Computed values

With DFT (r2SCAN), we obtain for the (V_Al + Ca_Al) complex in 2H-AlN (net magnetization 1 μB (q = +1), 0 μB (q = 0)) (remark: the same atoms are lower as another defect) a ΔQ (+1/0) of 1.17 amu^½ Å and a ΔR_max between charge states +1 and 0 of 0.11 Å.

With HISS, we obtain for the Hg_Al defect in α-Al2O3 (net magnetization 1 μB (q = 0), 0 μB (q = -1)) a ΔQ (0/-1) of 4.32 amu^½ Å and a ΔR_max between charge states 0 and -1 of 0.28 Å.

With hybrid DFT (HSE06), we obtain for interstitial Si atom in the vicinity of the SiO2/Si3N4 interface (interface 2, 6.6 Å deep in a-Si3N4, charge +4 bonded to 4 N, charge -2 bonded to 1 H + 2 N + 1 Si) (remark: one site in one model; includes a wider rearrangement of the stack; the defect moves or rebonds away from this site; not converged with the cell's size; its depth differs with its charge; this method missed its lab check; includes rebonding) a ΔQ (0/-2) of 23.0 amu^½ Å.

Calculations on oxygen vacancy near the interface of germanium (111) with GeO2 (distance to interface 1 = 3.0 Å, in a-GeO2, Ge coordination number 2) with hybrid DFT (HSE06) (remark: one site in one model; one charge is only metastable; this method missed its lab check; includes rebonding) yield a ΔQ (+1/0) of 20.6 amu^½ Å.

With hybrid DFT (HSE06), we obtain for the Fe_Si defect in 4H-SiC (hexagonal Si site, spin moment 4 μB in charge state 0 and 5 μB in charge state -1) a ΔQ (0/-1) of 0.64 amu^½ Å and a ΔR_max between charge states 0 and -1 of 0.05 Å.

With hybrid DFT (HSE06), we obtain for interstitial hydrogen near the SiO2/Si(001) heterointerface (2.7 Å inside a-SiO2 from interface 1, coordinated by 1 O (q = +1) or 1 Si (q = -1)) (remark: one site in one model; a metastable level; this method missed its lab check; includes rebonding) a ΔQ (0/-1) of 5.1 amu^½ Å.

With hybrid DFT (HSE06), we obtain for interstitial O near the interfaces of the ZrO2/SiO2/Si(001) structure (1.5 Å into the amorphous SiO2 from interface 3, the second interface of SiO2 with ZrO2, bonded to 1 O + 1 Si at charge 0, bonded to 2 Si at charge -2) (remark: one site in one model; one charge is only metastable; not converged with the cell's size; this method missed its lab check; includes rebonding) a ΔQ (0/-2) of 16.5 amu^½ Å.

Calculations on the (H_i + V_N) complex in β-Si3N4 (P63/m) (N site in a shell of 3 Si, mean radius 1.73 Å, charge states +2 and +1 with net moments of 0 μB and 1 μB respectively) with DFT (r2SCAN) (remark: one charge is never the lowest (negative U)) yield a ΔQ (+2/+1) of 3.45 amu^½ Å and a ΔR_max between charge states +2 and +1 of 0.55 Å.

With DFT (r2SCAN), we obtain for Ir on Zn's site in wurtzite ZnO (P63mc) (net spin 1 μB at charge +2 and 2 μB at charge +1) a ΔQ (+2/+1) of 3.64 amu^½ Å and a ΔR_max between charge states +2 and +1 of 0.21 Å.

Calculations on the Co_Mg defect in MgO (Fm-3m) (net magnetization 1 μB (q = +2), 0 μB (q = +1)) with HISS (remark: the spin is unsure) yield a ΔQ (+2/+1) of 1.00 amu^½ Å and a ΔR_max between charge states +2 and +1 of 0.07 Å.

Calculations on Ga_Hf point defect close to the interface of amorphous HfO2 on amorphous In3GaZn2O8 (distance to interface 1 = 0.1 Å, in a-In3GaZn2O8, O coordination number 6) with hybrid DFT (HSE06) (remark: one site in one model; the glass itself may hold the carrier; involves a charge at which the stack's own anions bond to each other; this method missed its lab check; includes rebonding) yield a ΔQ (+1/-1) of 12.2 amu^½ Å.

With DFT (r2SCAN), we obtain for Zr on Ga's site next to a vacancy of Ga in beta-Ga2O3 (C2/m) (on the Ga site with 4 O neighbours at a mean 1.84 Å and the Ga site with 6 O neighbours at a mean 2.00 Å, net spin 1 μB at charge -1 and 0 μB at charge -2, in a metastable form at charge -1 and -2) (remark: one charge is never the lowest (negative U)) a ΔQ (-1/-2) of 2.29 amu^½ Å and a ΔR_max between charge states -1 and -2 of 0.16 Å.

Calculations on the Ge_Hf defect in ordered Hf0.5Zr0.5O2 (Pc) (net magnetization 1 μB (q = +1), 0 μB (q = 0)) with DD-r²SCAN yield a ΔQ (+1/0) of 3.63 amu^½ Å and a ΔR_max between charge states +1 and 0 of 0.26 Å.

With DD-r²SCAN, we obtain for the (Ge_Ga + Fe_Ga) complex in wurtzite GaN (net magnetization 5 μB (q = +1), 4 μB (q = 0)) a ΔQ (+1/0) of 0.94 amu^½ Å and a ΔR_max between charge states +1 and 0 of 0.09 Å.

With HISS, we obtain for Au on Si's site next to interstitial vanadium (V, which isn't a vacancy) in diamond cubic Si (Fd-3m) (net spin 1 μB at charge +1 and 2 μB at charge 0) (remark: may be a broken-symmetry spin state) a ΔQ (+1/0) of 1.84 amu^½ Å and a ΔR_max between charge states +1 and 0 of 0.10 Å.

With hybrid DFT (HSE06), we obtain for Tc on Si's site in alpha-quartz SiO2 (P3221) (net spin 4 μB at charge -1 and 3 μB at charge -2) a ΔQ (-1/-2) of 3.46 amu^½ Å and a ΔR_max between charge states -1 and -2 of 0.39 Å.

Calculations on the V_Ti defect in anatase (TiO2) (overall spin moment 2 μB when the defect charge is 0, 1 μB when it is -1, metastable arrangement when it is -1) with DFT (r2SCAN) (remark: one charge is never the lowest (negative U)) yield a ΔQ (0/-1) of 3.54 amu^½ Å and a ΔR_max between charge states 0 and -1 of 0.45 Å.

With hybrid DFT (HSE06), we obtain for interstitial H near the interface of Al2O3 on cation-terminated In0.5Ga0.5As(001) (0.4 Å into the amorphous Al2O3 from interface 1, the upper cation-terminated (001) face of In0.5Ga0.5As against Al2O3, bonded to 1 O at charge +1, bonded to 1 In at charge -1) (remark: one site in one model; one charge is only metastable; includes a wider rearrangement of the stack; the H stays a proton, with its electrons on the stack's own atoms; not converged with the cell's size; a charge may be bound only by the small cell; this method missed its lab check; includes rebonding) a ΔQ (0/-1) of 22.5 amu^½ Å.

With hybrid DFT (HSE06), we obtain for interstitial B in BN (F-43m) (net spin 0 μB at charge +1 and 1 μB at charge 0, in a metastable form at charge +1) a ΔQ (+1/0) of 3.49 amu^½ Å and a ΔR_max between charge states +1 and 0 of 0.60 Å.

Calculations on interstitial oxygen near the HfO2/Ge(001) heterointerface (1.1 Å into the Ge from interface 1, the upper (001) face of Ge against HfO2, bonded to 2 Ge at charge +2, bonded to 1 Ge + 1 Hf at charge -2) with hybrid DFT (HSE06) (remark: one site in one model; one charge is only metastable; includes a wider rearrangement of the stack; its rebonding leaves an atom further out short of a bond; not converged with the cell's size; its depth differs with its charge; this method missed its lab check; includes rebonding) yield a ΔQ (0/-2) of 19.0 amu^½ Å.